Calculations on the (100) surface plane of tetragonal MoPtNi2 [I4/mmm] (film 7.5 angstroms in thickness) with r2SCAN yield a work function of 4.97 eV.
With r2SCAN, we obtain for a neutral N interstitial defect in cubic CaAuCu4 [F-43m] (cell size N_atoms = 24) a largest shift of a host atom of 0.442 Å.
With HSE06, we obtain for Mo substituting for V (6-fold site) in NbV2 [P63/mmc] (12.5% Mo) a density of states within about 0.4 eV of the Fermi level of 0.516 states/eV per atom.
Calculations on the (110) surface plane of tetragonal Hf2PdCu [P4/mmm] (film 6.9 angstroms in thickness) with PET-MAD-S 1.6 (machine-learned potential) yield a surface energy of 1.78 J/m².
Calculations on the (101) surface plane of tetragonal Pd4AuCu [P4/mmm] (film 10.7 angstroms in thickness) with r2SCAN+SOC (remark: doubtful: it includes the strain energy of another functional's geometry) yield a surface energy of 1.65 J/m².
Calculations on a (100)-oriented slab of PdPb2 (approximately 14 Å thick, with In on the outermost Pb sites) with PBEsol yield a density of states within about 0.2 eV of the Fermi level of 0.577 states/eV per atom.
With RS-DDH, we obtain for a Lu-for-Sr substitution in monoclinic SrZnF4 [C2/c] (1 out of 4) (remark: doubtful: the run may have ended in a false, metastable or unconverged electronic or spin state) a theoretical widest gap near the Fermi level of 6.736 eV, a theoretical gap between filled and empty levels of 0.000 eV, a net spin moment of the cell of 0.500 μB and a largest spin moment on one atom of 0.208 μB.
Calculations on a Sb-for-W substitution (next to 6 S) in triclinic W3VS7Te [P1] (1 out of 6) with r2SCAN+D3(BJ) yield a lattice constant a of 3.293 Å, a lattice constant b of 5.659 Å, a lattice constant c of 12.90 Å, a mean distance from the doped site to its 6 nearest neighbours of 2.555 Å and a change in volume per atom of 4.175 %.
Calculations on a neutral Ir vacancy in Sc2IrNi3 [R-3m] (24-atom cell) with LDA yield a density of states within about 0.4 eV of the Fermi level of 0.899 states/eV per atom.
Calculations on I substituting for Te in Sn3Te [P4/mmm] (1 in 8) with r2SCAN yield a substitution energy of 0.35 eV.
With PBEsol+D3, we obtain for a (110)-oriented slab of Ba2AuSb (~12 Å thick, indexed on the ordered crystal's axes, outermost Sb replaced by Bi) a theoretical smallest direct gap of 0.561 eV.
With r2SCAN+rVV10, we obtain for the (100) surface plane of tetragonal MgLa2Y [I-4m2] (film 7.4 angstroms in thickness) (remark: doubtful: it includes the strain energy of another functional's geometry) a surface energy of 0.92 J/m².
With r2SCAN, we obtain for the (110) surface plane of CsCl-type uranium arsenide (film 9.8 angstroms in thickness) a net magnetic moment of 1.48 μB per atom.
Calculations on orthorhombic K2SiAsP [Ima2] with PBEsol yield a hole mass (harmonic mean over directions) of 0.839 m_e, a shear modulus (Hill average) of 12.15 GPa, a Young's modulus (Hill average) of 31.32 GPa, a highest zone-centre vibration of the computed cell of 470.1 cm⁻¹, an energy of mixing from K2SiP2 and K2SiAs2 in the Ibam structure of 2.836 meV/atom and a Poisson's ratio (Hill average) of 0.289.
Calculations on BaSeAs2O8 [C2/m] with HSE06 yield a mean electron effective mass of 0.63 electron masses.
Calculations on La2GaAl4Si [Amm2] with PET-MAD-S 1.6 (machine-learned potential) yield a volume of 21.6 Å³ per atom.